Calculations on a Si atom (in C4H12NSi; bonded to N and 2 C, and to O of the surface) of reacted SiMe2(NMe2)2 (split into C4H12NSi (on Ga and O) and C2H6N (on Ga)) on bare β-Ga2O3(010) (coverage 0.73 per nm²) with r2SCAN+rVV10 (remark: the surface is metastable, as it has a lower form; other products may be lower) yield a bond length d(Si-N) of 1.84 Å, a bond length d(Si-C) of 1.87 Å, a silicon–oxygen bond distance to the surface of 1.67 Å and a z − z(top heavy atom of the adsorbate-free surface) of 1.6 Å.